Calculated properties

Calculations on Ba$_3$Ti$_3$O$_{12}$B$_2$ (P-62m, hexagonal) with r²SCAN yield a hydrostatic pressure coefficient of the energy gap of 19.5 meV/GPa, a calculated ∂E$_g$/∂(ln V) of -2.94 eV, a calculated dE_g^dir/d ln V of -4.26 eV and a bulk modulus B of 151 GPa.
Calculations on YCu$_4$Al$_8$Si (yttrium copper aluminum silicide) (I4/mmm, tetragonal) with r²SCAN yield a ρ × λ (worst axis) of 33.3 ×10⁻¹⁶ Ω m².